Formula & Space group & Method & Result \\
\hline
HfMnP & Pnma, orthorhombic & DFT (r2SCAN) & E_f -1.04 eV/atom \\
FeRu4Ga3 & I4/mmm, tetragonal & DFT (r2SCAN) & gallium 4p occupation number per atom 2.1; barycentre of the filled part of the Ga 4p band referenced to the Fermi energy -3.93 eV \\
Mg2Te3 & C2/c, monoclinic & r2SCAN+rVV10 & mean atoms-in-molecules (AIM) basin volume for Mg 7.2 Å³; mean atoms-in-molecules (AIM) basin volume for Te 43.3 Å³ \\
ScHfAg6 & Pmm2 & DFT (r2SCAN) & L* (CIELAB colour) 78; a* (CIELAB colour) 0.00; CIE b* 10; chroma (C*_ab) 10 \\